DFT results

InGaZnO$_4$ in a low-density amorphous state at 5.53 g/cm³, Zn atom (bonded to 4 O at 1.92 to 2.03 Å), defect-free, melt-quenched sample 3 by DFT (r2SCAN) (remark: such values missed their lab check; a learned potential made the glass; the sign means little, as η is near 1) => C_Q(⁶⁷Zn) -14.8 MHz, asymmetry parameter η of the electric field gradient tensor 0.91
amorphous indium-zinc oxide (1:3 In:Zn), Zn atom (bonded to 4 O; 2.24 Å from the defect) at an O vacancy (charge 0; the missing O was bonded to 1 In and 3 Zn; nearest metals Zn at 1.7 Å, In at 1.9 Å, Zn at 1.9 Å, Zn at 2.2 Å and Zn at 3.0 Å) by LAK on r²SCAN geometries (remark: such values missed their lab check; a learned potential made the glass; it may ionize in a larger cell) => C_Q(⁶⁷Zn) 21.0 MHz
amorphous 2:2:1 indium-gallium-zinc oxide, Zn atom (bonded to 4 O at 1.95 to 2.04 Å), defect-free, melt-quenched sample 4 by r²SCAN with semicore states (remark: such values missed their lab check; a learned potential made the glass) => C_Q(⁶⁷Zn) -4.5 MHz
amorphous 2:1:2 indium-gallium-zinc oxide, Zn atom (bonded to 5 O; 3.87 Å from the defect) at an O vacancy (charge 0; the missing O was bonded to 2 In and 2 Zn; nearest metals In at 2.0 Å, In at 2.2 Å, Zn at 2.6 Å, Zn at 3.1 Å and In at 3.7 Å) by HSE06 on r²SCAN geometries (remark: such values missed their lab check; a learned potential made the glass; it may ionize in a larger cell) => C_Q(⁶⁷Zn) 21.5 MHz
amorphous Ga-Zn oxide (Ga:Zn = 1:1), Zn atom (bonded to 4 O; to 5 O without the defect; 2.17 Å from the defect) at an O vacancy (charge +2; the missing O was bonded to 2 Ga and 1 Zn; nearest metals Ga at 1.9 Å, Ga at 2.0 Å, Zn at 2.2 Å, Zn at 3.1 Å and Ga at 3.2 Å) by HSE06 on r²SCAN geometries (remark: such values missed their lab check; a learned potential made the glass) => C_Q(⁶⁷Zn) 24.7 MHz
amorphous 3:1:1 indium-gallium-zinc oxide, Zn atom (bonded to 5 O; 2.87 Å from the defect) at interstitial H (charge +1; as a hydroxyl; nearest metals Zn at 2.4 Å, Zn at 2.4 Å, In at 2.6 Å, Zn at 2.8 Å and Zn at 2.9 Å) by HSE06 on r²SCAN geometries (remark: such values missed their lab check; a learned potential made the glass; the sign means little, as η is near 1) => C_Q(⁶⁷Zn) -26.6 MHz
amorphous 1:3:6 indium-gallium-zinc oxide, Zn atom (bonded to 4 O at 1.92 to 2.03 Å), defect-free, melt-quenched sample 2 by HSE06 on r²SCAN geometries (remark: such values missed their lab check; a learned potential made the glass) => C_Q(⁶⁷Zn) -17.2 MHz
amorphous 4:1:1 indium-gallium-zinc oxide, Zn atom (bonded to 5 O at 1.94 to 2.28 Å), defect-free, melt-quenched sample 1 by r²SCAN with semicore states (remark: such values missed their lab check; a learned potential made the glass) => C_Q(⁶⁷Zn) -33.8 MHz
amorphous 5:1:3 indium-gallium-zinc oxide, Zn atom (bonded to 4 O at 1.90 to 2.09 Å), defect-free, melt-quenched sample 1 by DFT (r2SCAN) (remark: such values missed their lab check; a learned potential made the glass) => C_Q(⁶⁷Zn) -28.4 MHz, asymmetry parameter η of the electric field gradient tensor 0.56
amorphous 2:1:3 indium-gallium-zinc oxide, Zn atom (bonded to 4 O; 3.21 Å from the defect) at an O vacancy (charge 0; the missing O was bonded to 1 In, 1 Ga and 2 Zn; nearest metals Ga at 1.7 Å, In at 1.9 Å, Zn at 2.0 Å, Zn at 2.6 Å and Ga at 2.8 Å) by HSE06 on r²SCAN geometries (remark: such values missed their lab check; a learned potential made the glass; it may ionize in a larger cell) => C_Q(⁶⁷Zn) 18.2 MHz
amorphous In-Ga-Zn oxide (In:Ga:Zn = 1:1:2), Zn atom (bonded to 4 O; 2.61 Å from the defect) at an O vacancy (charge 0; the missing O was bonded to 1 In, 1 Ga and 2 Zn; nearest metals Zn at 1.8 Å, Ga at 2.1 Å, In at 2.5 Å, Zn at 2.6 Å and Zn at 2.9 Å) by DFT (r2SCAN) (remark: such values missed their lab check; a learned potential made the glass) => C_Q(⁶⁷Zn) 40.9 MHz, asymmetry parameter η of the electric field gradient tensor 0.63
amorphous gallium-zinc oxide (1:2 Ga:Zn), Zn atom (bonded to 4 O; 2.42 Å from the defect) at interstitial H (charge +1; as a hydroxyl; nearest metals Ga at 2.4 Å, Zn at 2.4 Å, Zn at 2.4 Å, Zn at 2.7 Å and Zn at 2.9 Å) by LAK on r²SCAN geometries (remark: such values missed their lab check; a learned potential made the glass; includes a lasting rearrangement of the glass) => C_Q(⁶⁷Zn) -12.2 MHz
amorphous In-Ga-Zn oxide (In:Ga:Zn = 3:1:2), Zn atom (bonded to 4 O at 1.94 to 2.06 Å), defect-free, quenched sample 7 by HSE06 on r²SCAN geometries (remark: such values missed their lab check; a learned potential made the glass) => C_Q(⁶⁷Zn) 14.8 MHz
amorphous 1:3:2 indium-gallium-zinc oxide, Zn atom (bonded to 4 O; 3.05 Å from the defect) at an O vacancy (charge +2; the missing O was bonded to 3 Ga; nearest metals Ga at 1.9 Å, Ga at 1.9 Å, Ga at 2.4 Å, Zn at 2.7 Å and Zn at 3.1 Å) by DFT (r2SCAN) (remark: such values missed their lab check; a learned potential made the glass; the sign means little, as η is near 1) => C_Q(⁶⁷Zn) -28.5 MHz, asymmetry parameter η of the electric field gradient tensor 0.98
amorphous 1:1:4 indium-gallium-zinc oxide, Zn atom (bonded to 4 O; to 5 O without the defect; 3.89 Å from the defect) at an O vacancy holding two H (charge 0; as two H on metals; the missing O was bonded to 1 In and 3 Zn; nearest metals Zn at 1.9 Å, Zn at 2.1 Å, Zn at 2.3 Å, In at 2.6 Å and Zn at 3.1 Å) by HSE06 on r²SCAN geometries (remark: such values missed their lab check; a learned potential made the glass) => C_Q(⁶⁷Zn) -14.0 MHz
amorphous gallium-zinc oxide (1:5 Ga:Zn), Zn atom (bonded to 4 O; 3.47 Å from the defect) at interstitial H (charge +1; as a hydroxyl; nearest metals Ga at 2.3 Å, Zn at 2.6 Å, Ga at 2.7 Å, Zn at 2.9 Å and Zn at 3.1 Å) by LAK on r²SCAN geometries (remark: such values missed their lab check; a learned potential made the glass) => C_Q(⁶⁷Zn) -24.7 MHz
amorphous indium-zinc oxide (1:5 In:Zn), Zn atom (bonded to 4 O; 3.73 Å from the defect) at interstitial H (charge +1; as a hydroxyl; nearest metals Zn at 2.4 Å, Zn at 2.5 Å, Zn at 2.5 Å, Zn at 2.6 Å and Zn at 2.7 Å) by HSE06 on r²SCAN geometries (remark: such values missed their lab check; a learned potential made the glass; includes a lasting rearrangement of the glass) => C_Q(⁶⁷Zn) 18.6 MHz
amorphous 4:2:3 indium-gallium-zinc oxide, Zn atom (bonded to 5 O; 3.99 Å from the defect) at interstitial H (charge -1; as a hydroxyl; nearest metals Ga at 2.4 Å, Zn at 2.6 Å, Zn at 2.8 Å, In at 2.9 Å and Ga at 3.0 Å) by HSE06 on r²SCAN geometries (remark: such values missed their lab check; a learned potential made the glass; metals trap two of the electrons, and in HSE06 such forms are almost never as stable as charge +1) => C_Q(⁶⁷Zn) 18.6 MHz
amorphous In-Zn oxide (In:Zn = 1:1), Zn atom (bonded to 4 O; 3.04 Å from the defect) at interstitial H (charge -1; as a hydroxyl; nearest metals Zn at 2.0 Å, In at 2.4 Å, In at 2.7 Å, In at 2.7 Å and In at 3.0 Å) by LAK on r²SCAN geometries (remark: such values missed their lab check; a learned potential made the glass; metals trap two of the electrons, and in HSE06 such forms are almost never as stable as charge +1) => C_Q(⁶⁷Zn) 36.0 MHz
amorphous indium-zinc oxide (1:2 In:Zn), Zn atom (bonded to 4 O; 3.20 Å from the defect) at interstitial H (charge -1; as H on metal; nearest metals Zn at 1.6 Å, In at 1.9 Å, Zn at 2.7 Å, Zn at 2.8 Å and Zn at 2.8 Å) by DFT (r2SCAN) (remark: such values missed their lab check; a learned potential made the glass; the structure isn't a minimum in HSE06; usually not the lowest form at this charge) => C_Q(⁶⁷Zn) -19.5 MHz, asymmetry parameter η of the electric field gradient tensor 0.75
amorphous 2:1:1 indium-gallium-zinc oxide, Zn atom (bonded to 4 O; 3.42 Å from the defect) at interstitial H (charge +1; as a hydroxyl; nearest metals Ga at 2.5 Å, Zn at 2.6 Å, In at 2.7 Å, Zn at 2.8 Å and In at 3.0 Å) by LAK on r²SCAN geometries (remark: such values missed their lab check; a learned potential made the glass; includes a lasting rearrangement of the glass; the sign means little, as η is near 1) => C_Q(⁶⁷Zn) 27.4 MHz